CsRbSnBrCl₅ (Imm2)
functional: G0W0 from r2SCAN (with r2SCAN's spin-orbit coupling added)
theoretical smallest direct gap from G0W0 with spin-orbit coupling: 4.93 eV
theoretical G₀W₀+SOC gap difference E_g(direct) − E_g(fundamental): 0.00 eV

Na4SrBi2 (I41/amd)
functional: G0W0 from r2SCAN (with r2SCAN's spin-orbit coupling added)
theoretical smallest direct gap from G0W0 with spin-orbit coupling: 0.77 eV
theoretical G₀W₀+SOC gap difference E_g(direct) − E_g(fundamental): 0.00 eV

Zn₄InPTe₄ (R3m)
functional: G0W0 from r2SCAN (with r2SCAN's spin-orbit coupling added)
theoretical smallest direct gap from G0W0 with spin-orbit coupling: 1.43 eV
theoretical G₀W₀+SOC gap difference E_g(direct) − E_g(fundamental): 0.00 eV

SnSe2 (P42/nmc)
functional: G0W0 from r2SCAN (with r2SCAN's spin-orbit coupling added)
theoretical smallest direct gap from G0W0 with spin-orbit coupling: 1.32 eV
theoretical G₀W₀+SOC gap difference E_g(direct) − E_g(fundamental): 0.00 eV

ScAlO₃ (R3̄)
functional: G0W0 from r2SCAN
theoretical smallest direct gap from G0W0 with spin-orbit coupling: 7.65 eV
theoretical G₀W₀+SOC gap difference E_g(direct) − E_g(fundamental): 0.10 eV

wurtzite BP
functional: G0W0 from r2SCAN
theoretical smallest direct gap from G0W0 with spin-orbit coupling: 3.80 eV
theoretical G₀W₀+SOC gap difference E_g(direct) − E_g(fundamental): 1.89 eV

Tl₂Si₂O₅ (Pbcn)
functional: G0W0 from r2SCAN (with r2SCAN's spin-orbit coupling added)
theoretical smallest direct gap from G0W0 with spin-orbit coupling: 4.43 eV
theoretical G₀W₀+SOC gap difference E_g(direct) − E_g(fundamental): 0.20 eV

cubic BaZrO₃ (Pm3̄m)
functional: G0W0 from r2SCAN (with r2SCAN's spin-orbit coupling added)
theoretical smallest direct gap from G0W0 with spin-orbit coupling: 5.41 eV
theoretical G₀W₀+SOC gap difference E_g(direct) − E_g(fundamental): 0.28 eV

Ba3SiO5 (I4/mcm)
functional: G0W0 from r2SCAN (with r2SCAN's spin-orbit coupling added)
theoretical smallest direct gap from G0W0 with spin-orbit coupling: 5.74 eV
theoretical G₀W₀+SOC gap difference E_g(direct) − E_g(fundamental): 0.03 eV

LiBiS₂ (Pnma)
functional: G0W0 from r2SCAN (with r2SCAN's spin-orbit coupling added)
theoretical smallest direct gap from G0W0 with spin-orbit coupling: 2.37 eV
theoretical G₀W₀+SOC gap difference E_g(direct) − E_g(fundamental): 0.15 eV

SrB2O4 (Pbca)
functional: G0W0 from r2SCAN (with r2SCAN's spin-orbit coupling added)
theoretical smallest direct gap from G0W0 with spin-orbit coupling: 8.25 eV
theoretical G₀W₀+SOC gap difference E_g(direct) − E_g(fundamental): 0.00 eV

Ca₃MgB₈O₁₆ (P2₁)
functional: G0W0 from r2SCAN
theoretical smallest direct gap from G0W0 with spin-orbit coupling: 9.18 eV
theoretical G₀W₀+SOC gap difference E_g(direct) − E_g(fundamental): 0.00 eV

Th₃GeO₈ (P4/nbm)
functional: G0W0 from r2SCAN (with r2SCAN's spin-orbit coupling added)
theoretical smallest direct gap from G0W0 with spin-orbit coupling: 6.85 eV
theoretical G₀W₀+SOC gap difference E_g(direct) − E_g(fundamental): 0.00 eV

KAu3SnSi2Te6 (R3)
functional: G0W0 from r2SCAN (with r2SCAN's spin-orbit coupling added)
theoretical smallest direct gap from G0W0 with spin-orbit coupling: 1.92 eV
theoretical G₀W₀+SOC gap difference E_g(direct) − E_g(fundamental): 0.21 eV

BAsO₃ (Pna2₁)
functional: G0W0 from r2SCAN (with r2SCAN's spin-orbit coupling added)
theoretical smallest direct gap from G0W0 with spin-orbit coupling: 8.06 eV
theoretical G₀W₀+SOC gap difference E_g(direct) − E_g(fundamental): 0.01 eV

NaLaCd₂Te₂S₂ (R3̄m)
functional: G0W0 from r2SCAN (with r2SCAN's spin-orbit coupling added)
theoretical smallest direct gap from G0W0 with spin-orbit coupling: 2.56 eV
theoretical G₀W₀+SOC gap difference E_g(direct) − E_g(fundamental): 0.00 eV